First-principles data

The reaction [C4H9S]* + MoO2Cl2 → Cl* + [C4H9S]MoO2Cl at a full inhibitor layer of butanethiol (bound by BuSH + NH2* → C4H9S* + NH3; 3.4 per nm²), less one molecule per cell, on Si(100)-(2×1), with one NH2 and one H on each dimer, and every NH2 on the same side of the row (1.18 nm² cell) was studied in r²SCAN+rVV10, where its reacting Mo-S distance at the transition state equals 2.49 Å, its reacting Cl-Si distance at the transition state equals 2.24 Å, its reacting Mo-Cl distance at the transition state equals 2.72 Å and its reacting S-Si distance at the transition state equals 2.85 Å.

The reaction [C2H5S2]* + MoCl5 → Cl* + [C2H5S2]MoCl4 at a full inhibitor layer of 1,2-ethanedithiol (bound by ethanedithiol + OH* → C2H5S2* + H2O; 2.7 per nm²) on amorphous Al$_{2}$O$_{3}$ with 7.2 OH/nm² (1.11 nm² supercell) was studied in r²SCAN+rVV10 (remark: an unconfirmed saddle; one patch of a glass that a learned potential made; the slab has a lower form), where its reacting Mo-S distance at the transition state equals 2.43 Å, its reacting Cl-Al distance at the transition state equals 2.79 Å, its reacting Mo-Cl distance at the transition state equals 2.45 Å and its reacting S-Al distance at the transition state equals 2.41 Å.

Within r²SCAN+rVV10, the reaction [C2H5S]* + Mo(CO)6 → [C2H5S]Mo(CO)5* + CO at a full inhibitor layer of diethyl sulfide (bound by Et2S → C2H5S* + C2H5*; 2.2 per nm²), less one molecule per cell, on bare TiN(100) (1.78 nm² cell) (remark: an unconfirmed saddle) is found to have a reacting Mo-S distance at the transition state of 3.11 Å and a reacting Mo-C distance at the transition state of 2.61 Å.